Simulation summary

[RPBE on r2SCAN+rVV10 geometries] polar Pca2_1 ZrO2(001) slab between the Ti faces of two TiN(111) electrodes shorted together, 8 cation planes thick, rock-salt TiN strained to fit the film, abrupt single-domain model, polarization counted from cubic fluorite, with 1/2 O added for each outermost cation at its top interface, polarized away from the top interface (remark: not checked against measurements; includes any change in the interface's reconstruction): uncorrected change in energy on oxygen uptake by the stoichiometric interface, with O2 at 0 K as reference = -4.79 eV per O added